Computed values

We ran r²SCAN+rVV10 on an isolated slab with 6 metal-atom layers built from bulk P42/nmc Hf₀.₅Zr₀.₅O₂ in the (101) orientation (indexed on a 3.6 × 3.6 × 5.2 Å cell, Hf and Zr in alternate planes, bare, doped with 1 N for O and 1 F for O per 45 Å² cell, dopants in the second cation layer) (remark: not checked against measurements; the doped film is only metastable; the k-mesh can miss a band edge) and found that its ionisation energy (face near the dopants) is 6.32 eV, its ionisation energy (far face) is 7.15 eV, its electron affinity (face near the dopants) is 2.42 eV, its electron affinity (far face) is 3.26 eV and its calculated band gap (counting any surface states) is 3.90 eV.
When a freestanding (0001)-oriented film of wurtzite AlN (P63mc, 6 cation layers thick) (2×2 cell, with 1 × (Cl⁻ added on the positive face and H⁺ added on the negative face) per 33 Å² cell, faces named by its polarization as cut) is calculated with r²SCAN+rVV10 (remark: not checked against measurements; the film left that phase as it relaxed, and what it became depends on the search), the spacing between cation layers 1 and 2 (counted from the polarization's positive face) is 2.377 Å, the spacing between cation layers 2 and 3 (counted from the polarization's positive face) is 2.734 Å, the spacing between cation layers 3 and 4 (counted from the polarization's positive face) is 2.433 Å, the spacing between cation layers 4 and 5 (counted from the polarization's positive face) is 2.731 Å and the spacing between cation layers 5 and 6 (counted from the polarization's positive face) is 2.375 Å.
We ran binary-encounter-Bethe (BEB) theory on G0W0 levels//ωB97X-D3(BJ) on gaseous ZnCl2(C2H4) (name: dichloro(ethylene)zinc) (remark: not checked against measurements) and found that its total electron-impact ionization cross section at 100 eV is 14.4 Å², its total electron-impact ionization cross section at 200 eV is 11.7 Å², its total electron-impact ionization cross section at 500 eV is 7.20 Å² and its total electron-impact ionization cross section at 1000 eV is 4.49 Å².
We ran r²SCAN+rVV10 on initially bare GaN(10-10), after replacing 4.1 N per nm² by 3 Br each (0.99 nm² cell) (remark: a rebuilt layer, which a real surface needn't reach; from a provisional projection) and found that its mean ICOHP of the intact back bonds to N before the modification (surface Ga bonded to 1 Br of the added atoms) is -6.00 eV and its mean ICOHP of the intact back bonds to N after the modification (surface Ga bonded to 1 Br of the added atoms) is -6.00 eV.
When an O atom (bonded to 1 Ga and 3 Zn; 3.69 Å from the defect) at an O vacancy holding one H (charge +1; as H on metal; the missing O was bonded to 1 Ga and 2 Zn; nearest metals Ga at 1.7 Å, Zn at 1.9 Å, Zn at 3.3 Å, Zn at 3.3 Å and Ga at 3.3 Å) in amorphous Ga-Zn oxide (Ga:Zn = 1:2) is calculated with HSE06 on r²SCAN geometries (remark: such values missed their lab check; a learned potential made the glass), the quadrupole coupling C_Q of ¹⁷O is 2.35 MHz.
When Co on the Al site at the coincidence interface between NiAl(110) and Ta-terminated TaN(0001) in the WC structure (substituting on the most compressed Al site, one solute atom per 1.51 nm², matched at 13:20 surface cells, rotated by 16.1°, TaN strained by 1.5% and -0.6%) is calculated with DFT-r2SCAN (remark: not checked against measurements; an idealized interface, with no sites tried inside the TaN), the segregation energy from a substitutional site in bulk NiAl (negative if bound) is -0.26 eV.
We ran PBEsol on rescaled r²SCAN geometries on one argon atom introduced into the amorphous Ta₄N₅ structure (mean over cells, most stable site half filled in equilibrium with ideal Ar gas) (remark: not checked against measurements; a most stable site has a host atom moved to another place, and a lower one may have been missed; a cell of the glass isn't fully settled; a learned potential made the glass) and found that its log10 of the gas pressure in bar (25 °C) is 49.4, its log10 of the gas pressure in bar (100 °C) is 40.8 and its log10 of the gas pressure in bar (400 °C) is 25.6.
When the reaction W(s) + Si2H6(g) → WSi2(s) + 3 H2(g) is calculated with r²SCAN+rVV10//rev-vdW-DF2 (remark: not checked against measurements), the electronic reaction energy is -1.48 eV, the reaction free energy with each gas at 1 bar (200 °C) is -2.43 eV, the reaction free energy with each gas at 1 bar (300 °C) is -2.60 eV and the reaction free energy with each gas at 1 bar (400 °C) is -2.78 eV.
When the aqueous cleavage of the In-O bond of InF2(H2O)-OIn(OH)2(H2O) (a cluster model of In2O3) by water (3 further explicit waters, in pure water, hydrolysis) is calculated with B3LYP-D4/C-PCM (remark: this method missed its lab check; the metal has fewer neighbors than in many solids, so may react far more easily than its film; the metal may hold too few waters; ωB97M-V's barriers on metals are below measured ones; forms with a further bridge, which can be much lower, were left out), the Gibbs energy rise at 25 °C (between the two points that set ωB97M-V's barrier) is 40.5 kJ/mol.
We ran PBEsol ΔSCF on r²SCAN+rVV10 geometries on an F atom (in F3Si; bonded to Si) of reacted SiF4 (split into F3Si (on Ta) and F (on Ta)) on bare Ta(110) (coverage 0.81 per nm²) (remark: not checked against measurements; other products may be lower) and found that its core-level F 1s binding-energy shift (relative to F bonded to Si in gaseous SiF4, after adding the adsorbate-free surface's work function) is -3.74 eV.
When F on O's site in HfSiO4 (space group I41/amd) (net spin 0 μB at charge +1 and 1 μB at charge 0) is calculated with DFT-HSE06 (remark: one charge is never the lowest (negative U); the carrier changes its orbital on the way; one vibration describes it poorly; such barriers missed their lab check, and real ones can be far lower), the classical capture barrier from the configuration-coordinate curves (hole capture at charge 0) is 2.40 eV.
We ran DFT-r2SCAN on a dangling bond of N3≡Ga• type near the Si₃N₄ interface with both polar faces of GaN (0.6 Å into the GaN from interface 1, the Ga face, (0001), of GaN against Si3N4, total charge 0, reaction: Ga• + HF → Ga-F + H) (remark: one path at one site in one model; the released atom ends up bonded, not free; an end point may not be fully relaxed; not checked against measurements) and found that its energy of the initial state relative to the neutral dangling bond alone and HF in the gas is 0.57 eV.